DFT results

| crystal | symmetry | theory | shortest wavelength at which a waveguide's dispersion is anomalous [nm] |
|---|---|---|---|
| Y2ZrS5 | Pnma | MPB, on r²SCAN+rVV10 with the gap of HSE06 | 720 |